First-principles data

- NaYS2(10-14) (R-3m)/Si(100) (Fd-3m) interface, fit 3: r2SCAN+rVV10 with HSE06 band edges valence band offset ΔEv (positive if lower in Si) -2.17 eV, conduction band offset ΔEc (positive if lower in Si) -0.109 eV
- AlGaAs2(001) (P-4m2) [zincblende (100)]/NiO(100) (Fm-3m) interface: r2SCAN+rVV10 with HSE06 band edges valence band offset ΔEv (positive if lower in NiO) 1.57 eV, conduction band offset ΔEc (positive if lower in NiO) -1.31 eV
- Ba2OTe(001) (P4/nmm)/CaO(100) (Fm-3m) interface: r2SCAN+rVV10 with HSE06 band edges valence band offset ΔEv (positive if lower in CaO) 0.911 eV, conduction band offset ΔEc (positive if lower in CaO) -1.99 eV
- Ca4As2O(001) (I4/mmm)/Si(110) (Fd-3m) interface, fit 3: r2SCAN+rVV10 with HSE06 band edges valence band offset ΔEv (positive if lower in Si) -1.22 eV, conduction band offset ΔEc (positive if lower in Si) -0.475 eV
- P63/mmc AgCoO2(10-10) on Fd-3m Ge(110): r2SCAN+rVV10 with HSE06 band edges valence band offset ΔEv (positive if lower in Ge) -1.86 eV, conduction band offset ΔEc (positive if lower in Ge) 0.265 eV
- P21 HfZrO4(001) [ferroelectric hafnia (100)] on Fm-3m Ar(100): r2SCAN+rVV10 with HSE06 band edges valence band offset ΔEv (positive if lower in Ar) 2.64 eV, conduction band offset ΔEc (positive if lower in Ar) -2.05 eV
- BeTe(110) (F-43m)/BN(0001) (P63/mmc) interface: r2SCAN+rVV10 with HSE06 band edges valence band offset ΔEv (positive if lower in BN) 1.43 eV, conduction band offset ΔEc (positive if lower in BN) -1.70 eV
- La2Si2O7(011) (P21/c)/TiO2(112) (I41/amd) interface, fit 2: r2SCAN+rVV10 with HSE06 band edges valence band offset ΔEv (positive if lower in TiO2) 0.458 eV, conduction band offset ΔEc (positive if lower in TiO2) 3.81 eV
- HgCdTe2(100) (P-4m2) [zincblende (110)]/Ca4As2O(001) (I4/mmm) interface, fit 2: r2SCAN+rVV10 with HSE06 band edges valence band offset ΔEv (positive if lower in Ca4As2O) 0.384 eV, conduction band offset ΔEc (positive if lower in Ca4As2O) -1.04 eV
- Ca4Sb2O(001) (I4/mmm)/PbTe(100) (Fm-3m) interface: r2SCAN+rVV10 with HSE06 band edges valence band offset ΔEv (positive if lower in PbTe) 0.0517 eV, conduction band offset ΔEc (positive if lower in PbTe) 1.03 eV
- F-43m CdS(100) on C2/m Ga4GeO8(001), fit 2: r2SCAN+rVV10 with HSE06 band edges valence band offset ΔEv (positive if lower in Ga4GeO8) 1.33 eV, conduction band offset ΔEc (positive if lower in Ga4GeO8) -0.809 eV
- Sr4P2O(101) (I4/mmm)/Al2O3(0001) (R-3c) interface: r2SCAN+rVV10 with HSE06 band edges valence band offset ΔEv (positive if lower in Al2O3) 2.59 eV, conduction band offset ΔEc (positive if lower in Al2O3) -3.70 eV
- InSe(0001) (R3m)/CaCrO4(110) (I41/amd) interface, fit 2: r2SCAN+rVV10 with HSE06 band edges valence band offset ΔEv (positive if lower in CaCrO4) 2.82 eV, conduction band offset ΔEc (positive if lower in CaCrO4) 0.384 eV
- Ag2SO4(011) (Fddd)/BaTiO3(010) (Amm2) interface: r2SCAN+rVV10 with HSE06 band edges valence band offset ΔEv (positive if lower in BaTiO3) -0.379 eV, conduction band offset ΔEc (positive if lower in BaTiO3) -0.732 eV
- MgO(100) (Fm-3m)/NaBr(100) (Fm-3m) interface: r2SCAN+rVV10 with HSE06 band edges valence band offset ΔEv (positive if lower in NaBr) 1.07 eV, conduction band offset ΔEc (positive if lower in NaBr) 2.42 eV
- Fm-3m KCl(100) on R-3m NaRhO2(10-14): r2SCAN+rVV10 with HSE06 band edges valence band offset ΔEv (positive if lower in NaRhO2) -3.17 eV, conduction band offset ΔEc (positive if lower in NaRhO2) 0.176 eV